Computed values

Crystal & Symmetry & System & Functional & Calculated minimum direct band gap [eV] \\
\hline
ZnHgSSe & P3m1 & - & HSE & 1.227 \\
C16F8I2 & P2_1/c & at a pressure of 6 GPa & HSE06+D3(BJ) & 2.640 \\